{"compound": "sulvanite-type Cu3TaTe4", "method": "r2SCAN+rVV10, harmonic", "r2SCAN minimum phonon frequency ω_min over cell-doubling modes (< 0 if imaginary) [cm⁻¹]": 37, "r2SCAN maximum zone-center phonon frequency without the nonanalytic correction [cm⁻¹]": 226, "minimum optical phonon frequency at q = 0 (r2SCAN, imaginary given as negative) [cm⁻¹]": 64, "mean vibrational frequency from the r²SCAN functional [cm⁻¹]": 132, "r2SCAN ZPE [meV per atom]": 24.5, "high-to-low edge ratio of the lowest-lying vibrational band gap at the r2SCAN level (1 if no gap opens)": 1.04}
{"compound": "monoclinic Al2Se3", "space_group": "Cc", "method": "r2SCAN", "κL along the highest-κ direction at 300 K (r2SCAN, BTE) [W m-1 K-1]": 7.04}